{"formula": "intermetallic TiWAl6", "sg": "C2/m", "case": "neutral N interstitial defect (N(i)), 24-atom supercell, elemental reference states", "xc": "PBEsol", "formation energy E_f [eV]": -0.12}
{"formula": "Pb7S2Se3Te2", "sg": "P-1", "case": "neutral Li interstitial defect (Li(i)), 28-atom supercell, elemental reference states", "xc": "r2SCAN", "formation energy E_f [eV]": -0.35}
{"formula": "Zn2Ga3Al6", "sg": "R-3m", "case": "neutral Al vacancy (next to 9 Al and 3 Zn), 44-atom cell, from the pure elements", "xc": "PET-OMAD-S (machine-learned potential)", "formation energy E_f [eV]": 0.57}
{"formula": "Sc3ZrO", "sg": "Cm", "case": "neutral Zr vacancy (13-fold site), 30-atom cell, from the pure elements", "xc": "vdW-DF", "remark": "doubtful: it includes the strain energy of another functional's geometry", "formation energy E_f [eV]": 1.77}
{"formula": "ordered In0.25Ga0.75Se", "sg": "Pmm2", "case": "neutral vacancy on the In sublattice (V(In)), 32-atom supercell, elemental reference states", "xc": "rVV10", "formation energy E_f [eV]": 1.93}
{"formula": "ordered Ga1.5Al0.5NSb", "sg": "P1", "case": "neutral vacancy on the Sb sublattice (V(Sb)) (next to 2 Al, 2 Ga and 4 Sb), 32-atom supercell, elemental reference states", "xc": "BLYP", "remark": "doubtful: it includes the strain energy of another functional's geometry", "formation energy E_f [eV]": -0.28}
{"formula": "intermetallic ZrCu9In2", "sg": "R-3m", "case": "neutral vacancy on the In sublattice (V(In)), 36-atom supercell, elemental reference states", "xc": "BEEF-vdW", "remark": "doubtful: it includes the strain energy of another functional's geometry", "formation energy E_f [eV]": 1.01}
{"formula": "hafnium palladium silicide (HfPdSi)", "sg": "Pnma", "case": "neutral vacancy on the Hf sublattice (V(Hf)), 24-atom supercell, elemental reference states", "xc": "SCAN", "remark": "doubtful: it includes the strain energy of another functional's geometry", "formation energy E_f [eV]": 4.05}
{"formula": "LiCO2", "sg": "P21/c", "case": "neutral vacancy on the C sublattice (V(C)), 32-atom supercell, elemental reference states", "xc": "MS-B86bl", "remark": "doubtful: it includes the strain energy of another functional's geometry", "formation energy E_f [eV]": 3.28}
{"formula": "CdIn2SeTe3", "sg": "P1", "case": "neutral Te antisite on the Cd site (Te(Cd)), 35-atom supercell, elemental reference states", "xc": "PBEsol", "formation energy E_f [eV]": 2.02}
{"formula": "In8P6AsSb", "sg": "Amm2", "case": "neutral In vacancy (next to 4 P), 32-atom cell, from the pure elements", "xc": "HSE06", "remark": "doubtful: it includes the strain energy of another functional's geometry", "formation energy E_f [eV]": 5.32}
{"formula": "ordered Mg0.75Hg0.25S", "sg": "Cmmm", "case": "neutral Hg antisite on the S site (Hg(S)) (next to 2 Hg and 4 Mg), 32-atom supercell, elemental reference states", "xc": "optB88-vdW", "remark": "doubtful: it includes the strain energy of another functional's geometry", "formation energy E_f [eV]": 3.10}
{"formula": "intermetallic PdAu3In3Sn3", "sg": "P3m1", "case": "neutral Pd antisite on the Sn site (Pd(Sn)) (6-fold site), 30-atom supercell, elemental reference states", "xc": "PBEsol", "formation energy E_f [eV]": 0.69}
{"formula": "zirconium rhodium silicide (ZrRh5Si)", "sg": "P4/mmm", "case": "neutral Ar interstitial defect (Ar(i)), 28-atom supercell, elemental reference states", "xc": "AM05", "remark": "doubtful: it includes the strain energy of another functional's geometry", "formation energy E_f [eV]": 6.29}
{"formula": "Ga8P7As", "sg": "Fmm2", "case": "neutral P vacancy (site 2 of 3), 32-atom cell, from the pure elements", "xc": "r2SCAN", "remark": "doubtful", "formation energy E_f [eV]": 3.87}
{"formula": "SiBi3O7", "sg": "P63", "case": "neutral vacancy on the Si sublattice (V(Si)), 44-atom supercell, elemental reference states", "xc": "r2SCAN+rVV10", "formation energy E_f [eV]": 10.42}